Crystal & Space group & Theory & Result \\
\hline
Cs2K4Zn2O5 & C2/m & r2SCAN meta-GGA & average Bader charge of Cs 0.78 e; average Bader charge of K 0.80 e; average Bader charge of Zn 1.06 e; average Bader charge of O -1.38 e \\
Pd4CuAg & P4/mmm & r2SCAN meta-GGA & average Bader charge of Pd -0.10 e; average Bader charge of Cu 0.27 e; average Bader charge of Ag 0.13 e \\
MgTaF6 & C2/m & r2SCAN meta-GGA & average Bader charge of Mg 1.81 e; average Bader charge of Ta 2.84 e; average Bader charge of F -0.78 e \\
Mg6RhCu2 & P-3m1 & r2SCAN meta-GGA & average Bader charge of Mg 1.34 e; average Bader charge of Rh -2.57 e; average Bader charge of Cu -2.74 e \\
NaIrAs & P4/nmm & r2SCAN meta-GGA & average Bader charge of Na 0.82 e; average Bader charge of Ir -0.47 e; average Bader charge of As -0.34 e \\
MgAg2Au6 & C2/m & r2SCAN meta-GGA & average Bader charge of Mg 1.64 e; average Bader charge of Ag 0.15 e; average Bader charge of Au -0.33 e \\
CaPtAs & P-6m2 & r2SCAN meta-GGA & average Bader charge of Ca 1.47 e; average Bader charge of Pt -1.01 e; average Bader charge of As -0.47 e \\
Cu2CrSiS4 & I-42m & r2SCAN meta-GGA & average Bader charge of Cu 0.54 e; average Bader charge of Cr 1.19 e; average Bader charge of Si 2.66 e; average Bader charge of S -1.23 e \\
C34H42Cl2N2 & P-1 & r2SCAN+rVV10 & average Bader charge of C 0.05 e; average Bader charge of H 0.02 e; average Bader charge of N -1.08 e; average Bader charge of Cl -0.27 e \\
Sc5Ni9Si7 & P-6 & r2SCAN meta-GGA & average Bader charge of Sc 1.57 e; average Bader charge of Ni -0.59 e; average Bader charge of Si -0.36 e \\
Mn2Ir5GaB2 & P4/mbm & r2SCAN meta-GGA & average Bader charge of Mn 1.08 e; average Bader charge of Ir -0.66 e; average Bader charge of Ga 0.72 e; average Bader charge of B 0.21 e \\
Y2Ni4RhGe3 & P-4m2 & r2SCAN meta-GGA & average Bader charge of Y 1.76 e; average Bader charge of Ni -0.43 e; average Bader charge of Rh -0.66 e; average Bader charge of Ge -0.38 e \\
C14H6S4 & C2/c & r2SCAN+rVV10 & average Bader charge of C -0.10 e; average Bader charge of H 0.09 e; average Bader charge of S 0.23 e \\
Y6AuSe2S3 & C2/m & r2SCAN meta-GGA & average Bader charge of Y 1.75 e; average Bader charge of Au -2.31 e; average Bader charge of Se -1.59 e; average Bader charge of S -1.68 e \\
Cr2TiTe4 & Cm & r2SCAN meta-GGA & average Bader charge of Cr 0.96 e; average Bader charge of Ti 1.43 e; average Bader charge of Te -0.84 e \\
Y2CuAs2 & P63/mmc & r2SCAN meta-GGA & average Bader charge of Y 1.74 e; average Bader charge of Cu -0.26 e; average Bader charge of As -1.61 e \\